1. V3W (space group Fm-3m), neutral V-on-W antisite, 32-atom cell, W-rich: DFT-LDA (remark: doubtful: it includes the strain energy of another functional's geometry) formation enthalpy 0.4 eV
2. CsH (space group P6̄m2), neutral H monovacancy, supercell of 36 atoms, under cesium-rich conditions: WC (remark: doubtful: it includes the strain energy of another functional's geometry) formation enthalpy 0.7 eV
3. Ca₅Ga₂Al (space group Fmmm), neutral He in an interstitial position, 32-atom supercell, elemental reference states: DFT-LDA (remark: doubtful: it includes the strain energy of another functional's geometry) formation enthalpy 0.4 eV
4. Fe₈Co (space group I4/mmm), neutral Fe monovacancy (next to 8 Fe), supercell of 27 atoms, under iron-rich conditions: MACE-MPA-0 (machine-learned potential) formation enthalpy 2.2 eV
5. Hf₂Zr₃C₂N₃ (space group Cm), neutral N monovacancy (site 3 of 3), 30-atom supercell, elemental reference states: r²SCAN+SOC (remark: doubtful: it includes the strain energy of another functional's geometry) formation enthalpy 3.2 eV
6. Ti3Al (space group I4/mmm), neutral Ti vacancy (site 1 of 2), 36-atom cell, Ti-rich: r²SCAN formation enthalpy 2.6 eV
7. Hf₄PdCu (space group P4/mmm), neutral Pd-on-Cu antisite, 54-atom supercell, elemental reference states: HSE (remark: doubtful: it includes the strain energy of another functional's geometry) formation enthalpy -1.3 eV
8. Zr6InAl (space group Pm-3), neutral Al-on-In antisite, 32-atom cell, from the pure elements: DFT-LDA (remark: doubtful: it includes the strain energy of another functional's geometry) formation enthalpy 0.3 eV
9. Cd₃ZnSeTe₃ (space group Pm), neutral Zn monovacancy, 32-atom supercell, elemental reference states: HSE (remark: doubtful: it includes the strain energy of another functional's geometry) formation enthalpy 3.4 eV
10. MgHfPtPd (space group F4̄3m), neutral Pt-on-Hf antisite, 32-atom supercell, elemental reference states: HSE (remark: doubtful: it includes the strain energy of another functional's geometry) formation enthalpy 1.2 eV
11. Cd5ZnS6 (space group Pm), neutral Cd vacancy (site 2 of 5), 24-atom cell, from the pure elements: DFT-LDA (remark: doubtful: it includes the strain energy of another functional's geometry) formation enthalpy 4.1 eV
12. NbPd9Ag2 (space group P4/mmm), neutral Ag-on-Pd antisite (site 2 of 4), 24-atom cell, from the pure elements: TM (remark: doubtful: it includes the strain energy of another functional's geometry) formation enthalpy -0.1 eV
13. HfZrNbS₆, neutral Nb-on-Zr antisite in a sheet, 36-atom supercell, elemental reference states: MACE-MPA-0 (machine-learned potential) formation enthalpy 1.7 eV
14. Ga₃NP₂ (space group I4̄m2), neutral Ga interstitial, 30-atom supercell, elemental reference states: WC (remark: doubtful: it includes the strain energy of another functional's geometry) formation enthalpy 1.7 eV
15. Pt₇Ge (space group Fm3̄m), neutral Pt monovacancy (next to 12 Pt), supercell of 32 atoms, under platinum-rich conditions: r²SCAN+rVV10 formation enthalpy 1.0 eV
16. BaPt3Ni2 (space group P6/mmm), neutral Pt-on-Ni antisite, 36-atom cell, from the pure elements: SOGGA11 (remark: doubtful: it includes the strain energy of another functional's geometry) formation enthalpy 0.1 eV
17. CsFeS2O8 (space group P-3), neutral O vacancy (2-fold site), 36-atom cell, from the pure elements: r²SCAN+rVV10 (remark: not the ground state) formation enthalpy 3.0 eV
18. VRuIr₆ (space group P4/mmm), neutral Ir-on-Ru antisite, 32-atom supercell, elemental reference states: GGA-PBEsol formation enthalpy 0.1 eV
19. AgCu₄In (space group F4̄3m), neutral In-on-Cu antisite, 24-atom supercell, elemental reference states: DFT-LDA (remark: doubtful: it includes the strain energy of another functional's geometry) formation enthalpy -0.1 eV
20. Au₂Ni₃Sn₂ (space group R3̄m), neutral Au interstitial, 28-atom supercell, elemental reference states: r²SCAN formation enthalpy 1.2 eV
21. Cs₂Al₂P₂S (space group C2/m), neutral S monovacancy, 35-atom supercell, elemental reference states: HSE formation enthalpy 3.7 eV
22. RuPt₁₂Pd₃ (space group P4/mmm), neutral C in an interstitial position, 32-atom supercell, elemental reference states: MS0 (remark: doubtful: it includes the strain energy of another functional's geometry) formation enthalpy 2.2 eV
23. Ag2CuSnTe4 (space group I-42m), neutral H interstitial, 32-atom cell, from the pure elements: DFT-LDA (remark: doubtful: it includes the strain energy of another functional's geometry) formation enthalpy 0.2 eV
24. Y₂SiMoO₈ (space group C2), neutral Mo-on-Y antisite (site 1 of 2), 24-atom supercell, elemental reference states: HSE (remark: doubtful: it includes the strain energy of another functional's geometry) formation enthalpy 7.0 eV